At the r²SCAN+rVV10 level, the band of the symmetric Zn-F stretch of F bonded to three Zn (mixed with the motion of the slab's own bonds; 6 modes per cell) on fluorinated wurtzite ZnO(0001), with 5.6 bridging F per nm² (lateral cell size 1.1 nm²) (remark: such values missed their lab check in r2SCAN+rVV10; the slab has an unscreened polarization field; less sure, as it couples to atoms that were held) shows a harmonic wavenumber of the band's lowest mode of 332 cm-1 and a harmonic wavenumber of the band's highest mode of 365 cm-1.
At the B2GP-PLYP-D3(BJ)//ωB97X-D3(BJ) level, dissociative ionisation of gas-phase C2H6 by electron impact, giving CH3⁺, neutral CH3 and 2 outgoing electrons (parent molecule: ethane) (remark: this method's mean absolute error is over its lab check's limit) shows a thermochemical threshold energy at 0 K of 13.48 eV.